Calculated properties

At the strained cells' levels (r²SCAN, without spin-orbit coupling) level, CdAg2GeS4 (space group Pna21, #33) shows a valence-band deformation potential of 2.3 eV. At the anisotropic Eliashberg theory in r²SCAN level, LiZr3In4 (space group I4/mmm) (spin-orbit: if heavy) shows a r2SCAN superconducting critical temperature from the anisotropic Eliashberg equations with any spin–orbit coupling (SOC) correction applied of 0.0 K. At the r²SCAN+rVV10 level, CeTe2I2 (space group C2/m) shows a ρ_calc of 5.36 g/cm³, a decomposition energy (negative if stable) of 101 meV per atom and a cohesive energy (E_coh) of 3.55 eV per atom. According to r²SCAN+rVV10, a (132)-oriented BeCd4Se5 surface (space group I-4, #82) has a surface formation energy of 0.50 J m⁻². According to r²SCAN, SnBeCu2Te4 (space group I-4, #82) (temperature: 600, carriers: holes, doping: 19) has a best-to-worst-axis S²σ ratio at 600 K from AMSET, at the hole concentration that maximises the best-axis S²σ of 1.0, a peak p-type ZT at 600 K with an assumed lattice thermal conductivity of 0.78, a valence-band deformation potential of 2.1 eV, an electronic relative permittivity ε_el provided to AMSET of 13.4 and an AMSET input static dielectric constant ε_0 of 15.0. According to r²SCAN+rVV10, GaHg2CuSe4 (space group I-4, #82) has a ρ_calc of 7.07 g/cm³, a decomposition energy (negative if stable) of 10 meV per atom and a cohesive energy (E_coh) of 2.83 eV per atom. At the r²SCAN+rVV10 level, GaMg4Li3 (space group R-3m, #166) shows a current spin polarisation (positive for majority spin) of 0.00 %, a root-mean-square Fermi speed ⟨v_F²⟩^(1/2) of 9.25 10⁵ m/s, a lowest plasma frequency ω_p along any direction of 5.52 eV, a resistivity scaling figure of merit ρ_0 × λ of 14.7 10⁻¹⁶ Ω m², a ρ × λ (best axis) of 14.1 10⁻¹⁶ Ω m² and a resistivity–mean free path product along the least favorable axis of 16.1 10⁻¹⁶ Ω m². At the r²SCAN level, Co2CaP2 (space group I4/mmm, #139) shows an atomic volume of 14.0 Å3/atom.